Calculated properties

BaNi3 (space group R-3m), -1% uniaxial strain along [0001] by r2SCAN => V/N 19 A^3/atom
BeHg2Te3 (space group #36) by PET-OMat-S+D3(BJ) (machine-learned potential) => V/N 30 A^3/atom
SnGe3O4 (space group #1) by r²SCAN+rVV10 => V/N 16 A^3/atom
SnGe (space group #186) by PET-OMAD-S (machine-learned potential) => V/N 29 A^3/atom